Simulation summary

(001) Co2Fe surface (C2/m), 4.0 Å film by DFT-PBEsol → electronic density of states near the Fermi level (within about 0.2 eV) 1.086 states/eV per atom, spin polarization P close to the Fermi level -71.97 %, maximum site-projected spin moment 2.804 μB
GeIrY2 (P2_1/m) by DFT (LDA) → electronic density of states near the Fermi level (within about 0.2 eV) 0.759 states/eV per atom
Y3CoAl3Sn2 (P-62m), (10-10) surface, 12.4 Å film by r2SCAN+rVV10 → electronic density of states near the Fermi level (within about 0.2 eV) 0.540 states/eV per atom
MgPdGa (P-62m), (10-10) surface, 8.5 Å film by HSEsol → electronic density of states near the Fermi level (within about 0.2 eV) 0.293 states/eV per atom
Ba4CaAg (P4/mmm), (110) surface, 8.7 Å film by hybrid DFT (HSE06) → electronic density of states near the Fermi level (within about 0.2 eV) 1.163 states/eV per atom
(100) Mo2Nb6Ta surface (C2/m), 4.9 Å film by hybrid DFT (HSE06) → electronic density of states near the Fermi level (within about 0.2 eV) 0.613 states/eV per atom
Cu2GeHgSe2Te2 (Fmm2) by DFT (LDA) → electronic density of states near the Fermi level (within about 0.2 eV) 0.089 states/eV per atom
TiWNi2Si2 (P21/m), (010) surface, 7.2 Å film by hybrid DFT (HSE06) → electronic density of states near the Fermi level (within about 0.2 eV) 0.505 states/eV per atom
ScIrCoSn (F-43m) by hybrid DFT (HSE06) → electronic density of states near the Fermi level (within about 0.2 eV) 0.287 states/eV per atom, spin polarization P close to the Fermi level 49.03 %, maximum site-projected spin moment 1.662 μB
Sr4Mg3, (110) film, about 9 Å thick, with Ca for the outermost Mg by DFT (r2SCAN) → electronic density of states near the Fermi level (within about 0.2 eV) 1.157 states/eV per atom
Nb4PtTa5, film with its surfaces parallel to the (110) planes, about 9 Å thick ({110} on the underlying cubic axes), with V for the outermost Nb by DFT (r2SCAN) → electronic density of states near the Fermi level (within about 0.2 eV) 1.152 states/eV per atom
(11-20) F6RaW surface (R-3m), 3.8 Å film by DFT-PBEsol → electronic density of states near the Fermi level (within about 0.2 eV) 1.980 states/eV per atom